Computed values

crystal	symmetry	case	theory	remark	result
TaMoCo3Cu	R3m	-	PBEsol+DMFT	-	highest instantaneous on-site magnetic moment of the d electrons 1.832 μ_B
Ta5WMn4	P4/mmm	at 3 GPa	PBEsol	-	cell volume per atom 14.3 Å³/atom
carbon diselenide	No. 64	P = 1 GPa	LDA	-	calculated E_gap 1.14 eV
Mn2W5	C2/m	-	MACE-MPA-0 (machine-learned potential)	without LO-TO splitting	highest optical phonon frequency at Γ 226 1/cm
palladium nickel silicide PdNiSi	No. 129	-	r²SCAN	-	bulk modulus B 201 GPa
Nb2VNi	Ama2	-0.8% uniaxial strain along [010]	HSE06	-	N(E) within ~0.2 eV of E_F 0.700 states/eV per atom; energy relative to the unstrained structure 0.563 meV atom⁻¹; axial stress under uniaxial loading (tensile positive) -1.536 GPa
CrHfF6	I4/mmm	spins alternating (101) planes	HSEsol	-	calculated E_gap 4.04 eV
niobium monoselenide	No. 194	-	r²SCAN	-	elastic-constant Debye temperature T_D 409.0 K